* tetragonal ordered Mg0.5Zn0.5S (space group I-42d, No. 122), at 2 GPa: r²SCAN εs 7.1